Crystal	Space group	Case	Functional	Remark	Magnetization M [μ_B/atom]
cubic MnAu2Ga(110)	Fm-3m, cubic	8.9 Å film	DFT-HSE06	-	1.14
monoclinic TiMnSe4	C2/m, monoclinic	isolated sheet, 2 layers	rev-vdW-DF2	-	0.43
tetragonal GdPtSi	I41md, tetragonal	-	DFT-PBEsol	-	2.38
cubic Mn3Ge(311)	Pm-3m, cubic	4.3 Å film	DFT-r2SCAN	doubtful: this method may have relaxed the cell to another structure than the given one	2.90
EuFe2Si2	I4/mmm	-	DFT-HSE06	-	2.36
tetragonal CrFe3Ir4(100)	I4/mmm, tetragonal	9.3 Å film	DFT-r2SCAN	doubtful: the cells may be in different spin or electronic states, so their differences needn't come from the stated change	1.23
monoclinic Ni5Ge(100)	C2/m, monoclinic	7.4 Å film	r2SCAN+rVV10	-	0.42
MgSnCoF6	P312	(11-20) surface, 5.3 Å film	DFT-PBEsol	-	0.33
cubic Mn4CuS8(001)	F-43m, cubic	9.2 Å film	DFT-HSE06	not the ground state	1.00
Ir2O2F3	-	(001)-oriented film, about 11 Å thick (on the ordered crystal's own axes), with Br for the outermost F	DFT-PBEsol	-	0.07
BaSr3Ir2O9	P-3m1	-	DFT-PBEsol	-	0.26
VCo5	Cmmm	(100) surface, 8.7 Å film	DFT (LDA)	doubtful	0.77